Computed values

ZrMo$_{2}$VS$_{8}$ (Pmm2), Cl-for-S substitution (next to 2 Mo and 1 V), 1 in 16 by DFT-LDA (remark: doubtful: it includes the strain energy of another functional's geometry) → substitution energy E$_{sub}$ -0.52 eV
VNbO$_{4}$ (P2/c), F-for-O substitution (next to 2 Nb and 1 V), 1 in 16 by HSE06 hybrid DFT → substitution energy E$_{sub}$ -0.16 eV
Hf$_{3}$S$_{5}$Te (P3m1), Cl-for-S substitution (site 3 of 5), 1 in 20 by r2SCAN+D3(BJ) → substitution energy E$_{sub}$ 0.19 eV
delafossite AgInO2 (R-3m), Hg substituting for In, 1 in 7 by PET-OMat-S+D3(BJ) (machine-learned potential) → substitution energy E$_{sub}$ 4.15 eV